Calculated properties

C10H18FNO3 in P2_1 / r2SCAN with spin–orbit coupling / valence-band spin splitting: 0.00 meV / conduction-band spin splitting Δc: 0.00 meV
SrB2O6H4 in C2/c / r2SCAN with spin–orbit coupling / valence-band spin splitting: 0.00 meV / valence-band spin-splitting coefficient α: 0.00 eV Å / conduction-band spin splitting Δc: 0.00 meV / CB spin-splitting coefficient α: 0.00 eV Å